Computed values

At the DFT (r2SCAN) level, Mg2ZnIrO6 (R3) shows a stiffness matrix element C15 of 7.1 GPa.

According to DFT (r2SCAN), alpha-zinc metaphosphate has a Zn-site Vzz of -2.47 ×10²¹ V/m², an EFG asymmetry parameter η at the Zn site of 0.03, a magnitude of CQ(Zn) of 7.29 MHz, a position of the highest-frequency peak in the zinc NQR spectrum of 2.19 MHz, a P-site Vzz of -7.42 ×10²¹ V/m² and an EFG asymmetry parameter η at the P site of 0.30.